{"compound": "CrVNb₂", "space_group": "P4/mmm", "method": "MACE-MPA-0 (machine-learned potential)", "ΔEf [eV atom⁻¹]": 0.04}
{"compound": "RhKCl₆", "space_group": "R-3", "method": "SevenNet-0 (machine-learned potential)", "remark": "doubtful: it relaxed to a cell whose proportions differ from the given one's by over 8%", "ΔEf [eV atom⁻¹]": -0.90}
{"compound": "Ru₂SrO₆", "space_group": "P6₃/mcm", "method": "PBEsol", "ΔEf [eV atom⁻¹]": -1.55}
{"compound": "Al₂Hf₅N₃", "space_group": "R-3m", "method": "HSE06", "ΔEf [eV atom⁻¹]": -1.26}
{"compound": "ThOF2", "space_group": "Pmmn", "method": "SCAN", "ΔEf [eV atom⁻¹]": -4.29, "observed": "ThOF2 (phase not stated): formation enthalpy -1665.2 kJ/mol (298 K)"}
{"compound": "Fe₆VNb", "space_group": "P-6m2", "method": "PBEsol", "ΔEf [eV atom⁻¹]": -0.01}
{"compound": "TiCoIrCu", "space_group": "P4222", "method": "PBEsol", "ΔEf [eV atom⁻¹]": -0.28}
{"compound": "GaCo₃Hf₂", "space_group": "R-3m", "method": "r2SCAN", "ΔEf [eV atom⁻¹]": -0.35}